First-principles data

[a photodiode's simulation (drift-diffusion, with G0W0's gap and AMSET on r2SCAN's bands)] ordered ZnGa1.25Al0.75O4 (#166), wavelength: 213, thickness: 1000, diameter: 30, bias: 2, gap: G0W0, bands: semilocal: PD bandwidth = 17.76 GHz, QE (λ = 213 nm) = 93 %, η × f_3dB = 16.58 GHz, saturation photocurrent per unit area = 4857.5 A/cm²
[a photodiode's simulation (drift-diffusion from r2SCAN+rVV10 and HSE06, with an input set by hand)] HgCdBr4 (R-3m), wavelength: 355, thickness: 2000, diameter: 50, bias: 3, gap: HSE06, bands: semilocal, hole mobility: 2.1 (remark: with an input set by hand): PD bandwidth = 1.07 GHz, QE (λ = 355 nm) = 97 %, η × f_3dB = 1.04 GHz, saturation photocurrent per unit area = 99.4 A/cm²
[a photodiode's simulation (drift-diffusion, with HSE06's gap and carriers and r2SCAN's spectrum)] Y3C2Cl (#164), wavelength: 850, thickness: 600, diameter: 5, bias: 1.2, gap: HSE06, bands: hse06: PD bandwidth = 13.24 GHz, QE (λ = 850 nm) = 100 %, η × f_3dB = 13.23 GHz, saturation photocurrent per unit area = 14109.6 A/cm²
[a photodiode's simulation (drift-diffusion, with HSE06's gap and AMSET on r2SCAN's bands)] MgSi16O32 (#10): PD bandwidth = 0.57 GHz, η × f_3dB = 0.55 GHz, saturation photocurrent per unit area = 5.9 A/cm², QE (λ = 248 nm) = 97 %
[a photodiode's simulation (drift-diffusion, with HSE06's gap and AMSET on r2SCAN's bands)] Na3WSb3Te2O18 (P321), wavelength: 248, thickness: 2000, diameter: 80, bias: 5, gap: HSE06, bands: semilocal: PD bandwidth = 1.45 GHz, QE (λ = 248 nm) = 100 %, η × f_3dB = 1.45 GHz, saturation photocurrent per unit area = 143.2 A/cm²
[a photodiode's simulation (drift-diffusion, with HSE06's gap and AMSET on r2SCAN's bands)] YBi2O3Cl3 (P4/nmm), wavelength: 248, thickness: 2000, diameter: 80, bias: 5, gap: HSE06, bands: semilocal: PD bandwidth = 1.71 GHz, QE (λ = 248 nm) = 100 %, η × f_3dB = 1.71 GHz, saturation photocurrent per unit area = 328.4 A/cm²
[a photodiode's simulation (drift-diffusion from r2SCAN and HSE06, with an input set by hand)] Si11As4 (#216), wavelength: 850, thickness: 600, diameter: 5, bias: 1.2, gap: HSE06, bands: hse06, electron mobility: 1000, hole mobility: 120 (remark: with an input set by hand): PD bandwidth = 38.53 GHz, QE (λ = 850 nm) = 68 %, η × f_3dB = 26.06 GHz, saturation photocurrent per unit area = 14050.8 A/cm²
[a photodiode's simulation (drift-diffusion, with HSE06's gap and carriers and r2SCAN+rVV10's spectrum)] rubidium cerium copper selenide (RbCeCuSe3) (#63) (remark: for evenly absorbed light, since the calculation absorbs none): PD bandwidth = 0.04 GHz, saturation photocurrent per unit area = 6.9 A/cm²